Computed values

Q: What does SevenNet-l3i5 (machine-learned potential) give for Be3MgS2Se2 (R3m) (remark: without LO-TO splitting)?
A: The maximum zone-center phonon frequency (no LO-TO splitting) is 654 cm^-1.

Q: What does PET-OMat-S (machine-learned potential) give for L12 Mn3Ge (#221) (-2% (001) biaxial strain) (remark: without LO-TO splitting)?
A: The maximum zone-center phonon frequency (no LO-TO splitting) is 316 cm^-1.

Task: estimate the r2SCAN result for CuLaMgP2 (#156) (remark: without LO-TO splitting).
Answer: maximum zone-center phonon frequency (no LO-TO splitting) 376 cm^-1

Q: What does PET-OMAD-S (machine-learned potential) give for CdGa3Ba (#107) (remark: without LO-TO splitting)?
A: The maximum zone-center phonon frequency (no LO-TO splitting) is 165 cm^-1.

Task: estimate the r2SCAN result for CoRhCaP2 (#119) (remark: without LO-TO splitting).
Answer: maximum zone-center phonon frequency (no LO-TO splitting) 359 cm^-1

Q: What does PBEsol give for caesium lithium sulphate (CsLiSO4) (#216) (remark: without LO-TO splitting)?
A: The maximum zone-center phonon frequency (no LO-TO splitting) is 1108 cm^-1.

Task: estimate the HSE06 result for InGa2AlAs4 (P3m1) (remark: without LO-TO splitting).
Answer: maximum zone-center phonon frequency (no LO-TO splitting) 370 cm^-1

Q: What does PET-OMAD-S (machine-learned potential) give for HgMgS2 (#156) (uniaxial strain ε = +0.75% along [1-100]) (remark: without LO-TO splitting)?
A: The maximum zone-center phonon frequency (no LO-TO splitting) is 346 cm^-1.

Task: estimate the LDA result for Tl2ICl (#38) (-1% (001) biaxial strain) (remark: without LO-TO splitting).
Answer: maximum zone-center phonon frequency (no LO-TO splitting) 106 cm^-1

Task: estimate the HSE06 result for BiFeLa3 (#160) (-2% (0001) biaxial strain) (remark: without LO-TO splitting).
Answer: maximum zone-center phonon frequency (no LO-TO splitting) 141 cm^-1

Q: What does r2SCAN give for MoPAs (Cmc21) (-2.25% biaxial strain in the (001) plane, other dimensions held) (remark: without LO-TO splitting)?
A: The maximum zone-center phonon frequency (no LO-TO splitting) is 469 cm^-1.

Q: What does HSE06 give for Ti3Pt (P63/mmc) (remark: without LO-TO splitting)?
A: The maximum zone-center phonon frequency (no LO-TO splitting) is 340 cm^-1.

Task: estimate the r²SCAN+D3(BJ) result for PbCa2Br6 (#12) (+2.4% (001) biaxial strain) (remark: without LO-TO splitting).
Answer: maximum zone-center phonon frequency (no LO-TO splitting) 225 cm^-1

Task: estimate the rVV10 result for WTiS2Te2 (#187) (remark: without LO-TO splitting).
Answer: maximum zone-center phonon frequency (no LO-TO splitting) 345 cm^-1

Q: What does PBEsol give for Mg2SeTe (#166) (uniaxial strain ε = -0.5% along [1-100]) (remark: without LO-TO splitting)?
A: The maximum zone-center phonon frequency (no LO-TO splitting) is 304 cm^-1.

Task: estimate the PBEsol result for ScYCa4Se6 (#12) (remark: without LO-TO splitting).
Answer: maximum zone-center phonon frequency (no LO-TO splitting) 234 cm^-1

Q: What does HSE06 give for YMgGa (P63mc) (at 4 GPa) (remark: without LO-TO splitting)?
A: The maximum zone-center phonon frequency (no LO-TO splitting) is 318 cm^-1.

Q: What does optB88-vdW give for LiZn2ScO4 (I-42m) (remark: without LO-TO splitting)?
A: The maximum zone-center phonon frequency (no LO-TO splitting) is 602 cm^-1.

Task: estimate the PBEsol result for Al2CuPt3 (#156) (+3.6% (0001) biaxial strain) (remark: without LO-TO splitting).
Answer: maximum zone-center phonon frequency (no LO-TO splitting) 387 cm^-1

Q: What does MACE-MPA-0 (machine-learned potential) give for Ga2AlB2P5 (Cm) (remark: without LO-TO splitting)?
A: The maximum zone-center phonon frequency (no LO-TO splitting) is 506 cm^-1.

Task: estimate the PBEsol result for Ga4AlBN6 (R3) (at 8 GPa) (remark: without LO-TO splitting).
Answer: maximum zone-center phonon frequency (no LO-TO splitting) 814 cm^-1

Task: estimate the PBEsol result for AlInZr4 (#187) (remark: without LO-TO splitting).
Answer: maximum zone-center phonon frequency (no LO-TO splitting) 279 cm^-1

Task: estimate the optB88-vdW result for RuMo (#187) (remark: without LO-TO splitting).
Answer: maximum zone-center phonon frequency (no LO-TO splitting) 150 cm^-1

Q: What does r2SCAN give for Ge4SSeTe2 (R3m) (remark: without LO-TO splitting)?
A: The maximum zone-center phonon frequency (no LO-TO splitting) is 238 cm^-1.